B3LYP-D4/C-PCM run on intermediate formed during F⁻-induced Si–N scission of the SiBN model cluster Si(NH₂)₃-NHBH₂ in water, 3 further explicit waters, etchant at 1 mol/L, associative path; at this point: adduct finished: silicon–nitrogen separation along the bond to the leaving group = 1.865 Å, new Si–F bond length = 1.826 Å, bond angle between the newly attached and departing groups = 178 deg
B3LYP-D4/C-PCM run on first intermediate in the aqueous cleavage of the Si-N bond of SiF2-NH in the ring SiF2NH(SiH2NH)2 (a cluster model of silicon nitride) by HF, 3 further explicit waters, etchant at 1 mol/L, associative path; at this point: adduct finished: silicon–nitrogen separation along the bond to the leaving group = 1.742 Å
B3LYP-D4/C-PCM run on the fifth intermediate in the aqueous cleavage of the Si-N bond of Si(NH2)2(OH)-NHSiH3 (a cluster model of silicon nitride) by water (helped by H2PO4⁻), 3 further explicit waters, etchant at 1 mol/L, associative path; at this point: adduct finished: silicon–nitrogen separation along the bond to the leaving group = 1.728 Å
ωB97X-D3(BJ) run on gas-phase reaction Si(CH3)2(N(CH3)2)2 + Si(OCH3)(OSiH3)3 → Si(CH3)2(N(CH3)2)(OSi(OSiH3)3) + N(CH3)3, second reactant: a molecular model of a methoxy group; surface modeled: silica finished: first reactant's reacting Si–N bond length = 1.73 Å, Mayer bond order of the reacting Si-N bond in the first reactant = 1.09, q(Si) (Hirshfeld, reactant 1) = 0.43 e, C–O bond length (reacting bond, second reactant) = 1.42 Å, second-reactant Mayer bond order for the C–O bond that undergoes reaction = 0.87, net atomic charge of C in the second reactant from Hirshfeld analysis = -0.02 e
B3LYP-D4/C-PCM run on first transition state in the aqueous cleavage of the Si-N bond of Si(OH)3-NH2 (a cluster model of silicon nitride) by HF with H3PO4, 3 further explicit waters, etchant at 1 mol/L, its parts already together, associative path; at this point: Si-F forms and H transfer finished: silicon–nitrogen separation along the bond to the leaving group = 1.860 Å, imaginary frequency (absolute value) = 256 cm⁻¹, silicon–fluorine separation along the forming bond = 2.367 Å, angle of the bond being formed to the leaving-group bond = 174 deg
B3LYP-D4/C-PCM run on fifth intermediate in the aqueous cleavage of the Si-N bond of Si(NH2)F2-N(SiH3)2 (a cluster model of silicon nitride) by H3PO4, 3 further explicit waters, etchant at 1 mol/L, associative path; at this point: adduct finished: silicon–nitrogen separation along the bond to the leaving group = 1.968 Å
B3LYP-D4/C-PCM run on second intermediate in the aqueous cleavage of the Si-N bond of Si(NHSiH3)2(NH2)-NH2 (a cluster model of silicon nitride) by acid hydrolysis with H3O⁺, 3 further explicit waters, etchant at 1 mol/L, associative path; at this point: adduct finished: silicon–nitrogen separation along the bond to the leaving group = 1.756 Å, new Si–O bond length = 1.808 Å, bond angle between the newly attached and departing groups = 90 deg
B3LYP-D4/C-PCM run on second TS of Si-N bond scission by H₃PO₄ in aqueous solution (Si(NH₂)₃-NHSi(NH₂)₃ cluster model of silicon nitride), 3 further explicit waters, etchant at 1 mol/L, associative path; at this point: H transfer finished: silicon–nitrogen separation along the bond to the leaving group = 1.843 Å, imaginary frequency (absolute value) = 1003 cm⁻¹
B3LYP-D4/C-PCM run on the second intermediate in the aqueous cleavage of the Si-N bond of Si(NH2)3-N(SiH3)2 (a cluster model of silicon nitride) by water (helped by H2SO4), 3 further explicit waters, etchant at 1 mol/L, its parts already together, associative path; at this point: adduct finished: silicon–nitrogen separation along the bond to the leaving group = 1.756 Å, new Si–O bond length = 1.669 Å, bond angle between the newly attached and departing groups = 111 deg
B3LYP-D4/C-PCM run on first intermediate in the aqueous cleavage of the Si-N bond of Si(SiH3)(NH2)2-NHSiH3 (a cluster model of silicon-rich nitride) by HF with H3O⁺, 3 further explicit waters, etchant at 1 mol/L, its parts already together, associative path; at this point: adduct finished: silicon–nitrogen separation along the bond to the leaving group = 1.716 Å, new Si–F bond length = 1.727 Å, bond angle between the newly attached and departing groups = 92 deg
ωB97X-D3(BJ) run on gas-phase reaction Si(CH3)3(OCH3) + Si(NH2)4 → Si(CH3)3(NH2) + Si(NH2)3(OCH3), second reactant: a molecular model of an amino group; surface modeled: silicon nitride finished: Si-N distance (new bond, first product) = 1.73 Å, Si-N Mayer BO (bond formed, product 1) = 1.15, partial atomic charge (Hirshfeld) on Si in product 1 = 0.41 e, r(Si–O) for the bond formed in the second product = 1.65 Å, Mayer bond order of the new Si-O bond in the second product = 1.14, Hirshfeld charge on Si in the second product = 0.49 e
B3LYP-D4/C-PCM run on intermediate in the aqueous cleavage of the Si-N bond of Si(NH2)2F-NHSiH3 (a cluster model of silicon nitride) by HF, no further explicit waters, etchant at 1 mol/L, associative path; at this point: adduct finished: silicon–nitrogen separation along the bond to the leaving group = 2.074 Å
B3LYP-D4/C-PCM run on third intermediate in the aqueous cleavage of the Si-N bond of Si(NH2)2(OH)-NHSiH3 (a cluster model of silicon nitride) by water (helped by H3PO4), 3 further explicit waters, etchant at 1 mol/L, associative path; at this point: adduct finished: silicon–nitrogen separation along the bond to the leaving group = 1.772 Å
ωB97X-D3(BJ) run on product complex of the gas-phase reaction Si(CH3)3(NHSi(CH3)3) + Si(OH)3(Si(OH)3) → Si(CH3)3(Si(OH)3) + Si(CH3)3(NHSi(OH)3), singlet; second reactant: a molecular model of an oxygen vacancy, which is an Si-Si bond; surface modeled: silica finished: Si-N internuclear distance for the bond formed in going from reactants to products = 1.70 Å, Si-N MBO (bond formed on reaction) = 1.17
B3LYP-D4/C-PCM run on first transition state in the aqueous cleavage of the Si-N bond of Si(NH2)2F-NHSiH3 (a cluster model of silicon nitride) by water (helped by H2PO4⁻), 3 further explicit waters, etchant at 1 mol/L, associative path; at this point: Si-O forms finished: silicon–nitrogen separation along the bond to the leaving group = 1.709 Å, imaginary frequency (absolute value) = 36 cm⁻¹, silicon–oxygen separation along the forming bond = 2.670 Å, angle of the bond being formed to the leaving-group bond = 83 deg
B3LYP-D4/C-PCM run on fourth transition state in the aqueous cleavage of the Si-N bond of Si(NH2)3-N(SiH3)2 (a cluster model of silicon nitride) by acetic acid, 3 further explicit waters, etchant at 1 mol/L, associative path; at this point: Si-N breaks finished: silicon–nitrogen separation along the bond to the leaving group = 2.851 Å, imaginary frequency (absolute value) = 104 cm⁻¹